Compound, Symmetry, Functional, Magnetic moment [μ_B/atom]
Sr3CoRu2O9, P-3m1, r²SCAN+U, 0.00
WMnCoIr, Pmmm, DFT (r2SCAN), 0.23
NiNb₂O₆, P1̄, r²SCAN+U, 0.22
C₁₄H₂₀CuN₄O₁₂Zn, P1̄, r²SCAN+rVV10, 0.02
Sc₇Rh₂Bi₂, Imm2, DFT (r2SCAN), 0.00
Y₃CrPt₁₂, P4/mmm, DFT (r2SCAN), 0.00
Li₆Mn₅Fe(BO₃)₆, Pm, r²SCAN+U, 0.00
Hf₃Al₂N, P4₁32, DFT (r2SCAN), 0.07
LaCeF₆, Amm2, r²SCAN+U, 0.12
VMnCo₂, P4/mmm, DFT (r2SCAN), 0.95
LaYCo₂O₆, Pmc2₁, r²SCAN+U, 0.00
CrBr₂Cl, C2/m, r²SCAN+U+rVV10, 0.75